DFT results

hexagonal lanthana [P-3m1], F<sub>O</sub>-Sr<sub>La</sub> associate, charge +1, spin 1/2, on the O site with 6 La at a mean 2.73 Å, about C1 symmetry, nucleus: F with 5 La at 2.79 to 2.83 Å, 1 Sr at 2.82 Å and 6 O at 3.05 to 3.18 Å, part of the defect, 3.98 Å from the atom with the most spin by DD-PBE0 on HSE06 geometries (remark: a lower, rearranged state exists) -> a<sub>iso</sub>(¹⁹F) -0.62 MHz, ¹⁹F axial hyperfine parameter (A∥ − a<sub>iso</sub>)/2 0.84 MHz, N↑ − N↓ in the atom's Voronoi cell 0.000 electrons